DFT results

Crystal & Symmetry & Case & Functional & Remark & Result \\
\hline
SrCaTi2F12 & R-3m & - & r²SCAN+D3(BJ)-ATM & doubtful & hole mass (harmonic mean over directions) 3.096 m_e \\
B8As3P5 & Cm & - & MS1 & - & hole mass (harmonic mean over directions) 0.353 m_e; energy of mixing from BP and BAs in the P63mc structure 9.913 meV/atom \\
AuAgCs2Cl4F2 & Fmmm & - & GGA-PBEsol & doubtful: two programs disagree under PBEsol & hole mass (harmonic mean over directions) 0.344 m_e \\
HfZrMo4O16 & C2/m & - & SG4 & - & hole mass (harmonic mean over directions) 2.190 m_e \\
Al3Ga2In2N7 & Cm & - & r²SCAN & - & hole mass (harmonic mean over directions) 0.862 m_e; energy of mixing from In4Al3N7 and Ga4Al3N7 in the Imm2 structure 11.58 meV/atom \\
plumbous oxide & P63mc & free-standing 2D crystal, 2 ML & TASK & - & hole mass (harmonic mean over directions) 2.199 m_e \\
Ti2Ga3AlO10 & Cm & - & r²SCAN & doubtful & hole mass (harmonic mean over directions) 1.615 m_e \\
CdMgS2 & Cm & - & DFT-LDA & - & hole mass (harmonic mean over directions) 0.500 m_e \\
Ta3TeI7 & P63mc & free-standing 2D crystal, layer number N = 1 & r²SCAN+D3(BJ)+SOC & doubtful & hole mass (harmonic mean over directions) 1.834 m_e \\
PtSnS2Se2 & C2/m & - & rSCAN & - & hole mass (harmonic mean over directions) 0.567 m_e; median energy of the optical transitions 3.724 eV \\
TiLiNaF6 & P312 & - & MS0 & doubtful & hole mass (harmonic mean over directions) 3.283 m_e \\
Ge5Si & P21 & - & BLYP & - & hole mass (harmonic mean over directions) 0.260 m_e \\
BiCdKCl6 & P312 & - & vdW-DF3-opt1 & doubtful & hole mass (harmonic mean over directions) 5.728 m_e \\
CaMnCl6 & C2 & sheet, 1 layer & HISS & - & hole mass (harmonic mean over directions) 1.047 m_e; largest spin moment on one atom 3.369 μB \\
Ag2Ca2Te2ICl & C2/m & - & r²SCAN+D3(BJ) & - & hole mass (harmonic mean over directions) 0.571 m_e \\
Mo2Se3Te & C2/m & - & optB88-vdW & - & hole mass (harmonic mean over directions) 1.173 m_e \\
In6As5P & P31m & - & r²SCAN & doubtful: the gap is so narrow that the bands may be inverted & hole mass (harmonic mean over directions) 0.065 m_e \\
Y4TeSSe4 & Cm & - & mBEEF & - & hole mass (harmonic mean over directions) 0.764 m_e; energy of mixing from Y2SSe2 and Y2TeSe2 in the C2/m structure -0.615 meV/atom \\
AgMgCl3 & R-3 & - & HSEsol & doubtful & hole mass (harmonic mean over directions) 1.756 m_e \\
CsH2I & Pmmn & - & r²SCAN+rVV10 & doubtful & hole mass (harmonic mean over directions) 1.645 m_e \\
Sc2Sb2SeS5 & Pm & - & DFT-LDA & - & hole mass (harmonic mean over directions) 0.450 m_e \\
Bi3Sb5O14 & P1 & - & r²SCAN & - & hole mass (harmonic mean over directions) 2.299 m_e; median energy of the optical transitions 6.374 eV \\
CaAg2SnS4 & I-42m & - & r²SCAN+D3(BJ)-ATM & - & hole mass (harmonic mean over directions) 0.635 m_e \\
β-copper monoiodide & P-3m1 & free-standing 2D crystal, 2 ML & v2-sregTM & - & hole mass (harmonic mean over directions) 0.586 m_e \\
Al2Ga6TeS5Se2 & Cm & - & DFT-LDA & - & hole mass (harmonic mean over directions) 0.341 m_e \\
LaAt3 & Cmcm & free-standing 2D crystal, 2 ML & GAM & - & hole mass (harmonic mean over directions) 0.348 m_e \\
PdTeO3 & P21/m & free-standing 2D crystal, 2 ML & rVV10 & - & hole mass (harmonic mean over directions) 1.746 m_e \\
Pb8Se3S5 & P2/m & - & LAK & doubtful & hole mass (harmonic mean over directions) 0.200 m_e \\
CaPtO3 & P6322 & - & DFT-LDA & doubtful & hole mass (harmonic mean over directions) 2.155 m_e \\
AgYSe2 & P-3m1 & - & r²SCAN & - & hole mass (harmonic mean over directions) 0.347 m_e \\
Sn2AlNaO6 & R3 & - & r²SCAN & - & hole mass (harmonic mean over directions) 3.151 m_e \\
WMo3Sr2S12 & C2 & - & r²SCAN & doubtful & hole mass (harmonic mean over directions) 0.640 m_e \\